DFT results

| Formula | Space group | Functional | Result |
|---|---|---|---|
| LiInGeTe4 | Pc, No. 7 | r2SCAN+rVV10 | density 5.06 g/cm3; decomposition energy ΔEd (compound minus competing phases) 34 meV per atom; cohesive energy Ec 3.03 eV/atom |
| Rb2Cu2ZrS4 (rubidium copper zirconium sulfide) | C2/m, No. 12 | HSE06 | V/N 22.2 Å^3/atom |
| intermetallic Ru2TaIn | Fm-3m, No. 225 | r2SCAN | V/N 15.8 Å^3/atom |
| Ag3AuSe2 (silver gold selenide) | I4132, No. 214 | r2SCAN+rVV10 | εs 21.0 |
| intermetallic SrCo2Ga3Al6 | P6/mmm, No. 191 | r2SCAN | formation energy from the elements -0.36 eV/atom |
| RbAlSn | P4/nmm | r2SCAN | formation energy from the elements -0.20 eV/atom |
| SrTe3 (strontium telluride) | Im-3m, No. 229 | r2SCAN | density 5.48 g/cm3; decomposition energy ΔEd (compound minus competing phases) 132 meV per atom; cohesive energy Ec 3.04 eV/atom; electronic DOS g(EF) 0.34 per eV per atom |
| SrHgSi | P63/mmc | phonons alone in PBEsol, at 300 K | electron mean free path λ (300 K) 7.4 nm |